First-principles data

Calculations on V_O near the interface of SiO2 on Si0.75Ge0.25(001), Si0.75Ge0.25 lattice-matched in plane to Si (in a-SiO2, 0.4 Å from interface 1, site bonded to 2 Si, E_F at the Si0.75Ge0.25 VBM, referenced to molecular O2) with r2SCAN (remark: one site in one model; not checked against measurements) yield a formation energy (charge +2) of 8.22 eV, a formation energy (charge +1) of 7.93 eV and a formation energy (charge 0) of 5.04 eV.
With LAK on r2SCAN geometries, we obtain for an O atom (bonded to 2 Ga and 1 Zn; 2.53 Å from the defect) at an O vacancy holding one H (charge -1; as H on metal; the missing O was bonded to 2 Ga and 1 Zn; nearest metals Zn at 1.8 Å, Ga at 1.8 Å, Ga at 2.4 Å, Ga at 3.0 Å and Ga at 3.2 Å) in gallium zinc oxide (amorphous, 2 Ga per 1 Zn) (remark: such values missed their lab check; a learned potential made the glass; it may ionize in a larger cell; metals trap two of the electrons) a quadrupole coupling C_Q of ¹⁷O of 4.96 MHz.
With PBEsol on HSE06 geometries, we obtain for Ge on La's site next to interstitial O in hexagonal La2O3 (space group P-3m1) (charge +2, spin 1/2, about C1 symmetry) a net spin on all the Ge atoms of 0.00 electrons, a net spin on all the La atoms of 0.01 electrons and a net spin on all the O atoms of 0.99 electrons.
With RPBE on r2SCAN geometries, we obtain for Sn migration by the interstitial mechanism in TaN (space group P-62m) (remark: not checked against measurements) a migration barrier (along [001]) of 3.28 eV and a upper bound on the migration barrier (in all three dimensions) of 3.87 eV.
Calculations on F on S's site next to O on S's site in 2H-MoS2 (space group P63/mmc) (2H polytype, at the measured lattice, charge -1, atom: Mo with 1 O at 2.06 Å, 1 F at 2.14 Å and 4 S at 2.38 to 2.41 Å, 2.1 Å from the defect) with r2SCAN yield a Bader charge of Mo (ground state) of 1.45 e and a change in the Bader charge of Mo (from the perfect crystal) of 0.19 e.
With HSE06 on r2SCAN geometries, we obtain for an H atom (neighbours In at 1.81 Å (which has 5 O); nearest O at 2.51 and 2.70 Å) at interstitial H (charge -1; as H on metal; nearest metals In at 1.8 Å, In at 2.6 Å, In at 2.9 Å, In at 3.0 Å and In at 3.1 Å) in amorphous 10:1:1 indium-gallium-zinc oxide (remark: such values missed their lab check, which had only other elements; a learned potential made the glass; the structure isn't a minimum in HSE06; usually not the lowest form at this charge) a quadrupole coupling C_Q of ²H of 0.049 MHz and a field-gradient asymmetry η of 0.03.
With RPBE on r2SCAN geometries, we obtain for Zr solute in Nb4N3 (space group I4/mmm) (chemical-potential range limited by precipitation of the pure elements or by vacancies forming spontaneously, without other compounds as competing phases) (remark: the same calculation in r2SCAN missed its lab check) an equilibrium activation energy of diffusion by Nb vacancies, from its most stable site (Nb-rich) of 5.08 eV and an equilibrium activation energy of diffusion by Nb vacancies, from its most stable site (N-rich) of 3.71 eV.
Calculations on a Ga dangling-bond site backed by three N and substituted with Ge, near the interface of SiO2 on the polar orientations of Al0.25Ga0.75N (Al0.25Ga0.75N side of interface 1 with SiO2 (Al0.25Ga0.75N(0001), metal polarity), distance 0.5 Å) with r2SCAN (remark: one site in one model; shallow levels aren't counted; the defect moves or rebonds away from this site; includes a wider rearrangement of the stack) yield a stable charge with the Fermi level at the VBM of Al0.25Ga0.75N of 2 e and a stable charge with the Fermi level at the CBM of Al0.25Ga0.75N of 0.00 e.
With ωB97X-D3(BJ), we obtain for the gas-phase protolysis Ni(EtCp)2 + HCl → Ni(EtCp)Cl + EtCpH (EtCpH: 1-ethylcyclopentadiene) a reaction entropy at 298 K and 1 bar of 53.0 J/(mol K) and a zero-point contribution to the reaction enthalpy of 10.3 kJ/mol.
Calculations on Sc impurity at the Σ9 (221)[1-10] symmetric tilt grain boundary in body-centered cubic Mo (0.89 nm² per solute atom) with PBEsol (remark: the same calculation in r2SCAN missed its lab check) yield a segregation energy from a substitutional site in bulk Mo (negative if bound) (most stable site) of -1.18 eV.
Calculations on the reaction Si2H6* → 2 SiH3* on Si-terminated Mo3Si(110) precovered with 5.9 I per nm² (1.35 nm² cell) with r2SCAN+rVV10//rev-vdW-DF2 (remark: the same calculation in rev-vdW-DF2 missed its lab check on clean surfaces' barriers; an adsorbed state may be short-lived; the layer rearranges into a higher form than its reference, and a lower one may exist) yield a reverse activation barrier from the separately adsorbed products of 1.32 eV.
With optB88-vdW//rev-vdW-DF2, we obtain for the reaction Ti(N(CH3)2)3(Cp)* → Ti(N(CH3)2)2(Cp)* + N(CH3)2* on Si-terminated C54-TiSi2(111) precovered with 17.6 Ti per nm² (surface cell area 1.82 nm²) (remark: the same calculation in rev-vdW-DF2 missed its lab check on clean surfaces' barriers; the surface itself rearranges; it binds differently on the clean surface) an energy of the transition state less that on the clean surface, both relative to the gas of -2.38 eV.
With r2SCAN, we obtain for Zn on Ga's site next to a vacancy of As in CuAu-I ordered InGaAs2 (space group P-4m2) (In and Ga in alternate (001) planes (the real alloy is mostly random), charge +2, atom: As with 1 Zn at 2.40 Å, 1 Ga at 2.45 Å and 2 In at 2.61 to 2.64 Å, 2.4 Å from the defect) a Bader charge of As (ground state) of -0.71 e and a change in the Bader charge of As (from the perfect crystal) of -0.02 e.
Calculations on an indium–zinc defect pair (In_Si–Zn_Si) in diamond cubic silicon (space group Fd-3m) (ground-state structure at each charge state q) with HSE06 yield a change in formation energy at a hydrostatic volume change of -1.5% (charge -1, Fermi level at the valence band top) of 128 meV, a change in formation energy at a hydrostatic volume change of +1.5% (charge -1, Fermi level at the valence band top) of -131 meV, a change in formation energy at -2% biaxial strain in the (001) plane in the most favourable orientation (charge -1, Fermi level at the valence band top) of 44 meV, a change in formation energy at +2% biaxial strain in the (001) plane in the most favourable orientation (charge -1, Fermi level at the valence band top) of -435 meV, a change in formation energy at -1% strain under uniaxial stress along [110] in the most favourable orientation (charge -1, Fermi level at the valence band top) of -93 meV and a change in formation energy at +1% strain under uniaxial stress along [110] in the most favourable orientation (charge -1, Fermi level at the valence band top) of -144 meV.
Calculations on an O atom (bonded to 2 In and 2 Ga; 3.64 Å from the defect) at interstitial H (charge +1; as a hydroxyl; nearest metals Ga at 2.3 Å, In at 2.6 Å, Ga at 2.8 Å, Ga at 2.8 Å and Ga at 2.9 Å) in amorphous In-Ga-Zn oxide (In:Ga:Zn = 1:2:1) with r2SCAN (remark: such values missed their lab check; a learned potential made the glass) yield a quadrupole coupling C_Q of ¹⁷O of 1.81 MHz and a field-gradient asymmetry η of 0.84.
Calculations on the ligand transfer F* + B(CH3)3 → CH3* + BF(CH3)2, which hands CH3 to a top Al atom (originally bonded to 3 O and 3 F) on fluorinated (0001)-oriented alpha-phase Al2O3, fluorine areal density 15.3×10¹⁴ cm⁻² (1.37 nm² surface cell) with HSE06-D3(BJ)//r2SCAN+rVV10 (remark: not checked against measurements; a surface atom is also pulled from its site) yield a reaction energy (from the separated reactants to the adsorbed products, before desorption) of 1.99 eV.